| crystal | system | method | remark | result |
|---|---|---|---|---|
| (111) face of Si with one Si–H bond per top-layer atom | ordered monolayer of the alkene C13H27N (Si-H* + R-CH=CH2 → Si-CH2CH2R*, R = 11-aminoundecyl), 3.13 molecules per nm², 2 per cell | BEEF-vdW on rev-vdW-DF2 geometries | this kind of calculation missed its lab check; such changes were mostly too negative | coating-induced vacuum level shift without band bending -1.35 eV |
| unmodified rhodium (111) | ordered monolayer of the sulfonic acid C4H10O3S (R-SO3H → RSO3* + ½ H2, R = butyl), 4.6 molecules per nm², 2 per cell | r²SCAN+rVV10 on rev-vdW-DF2 geometries | this kind of calculation missed its lab check; such changes were mostly too negative | change in work function after coating (Δφ) -1.28 eV |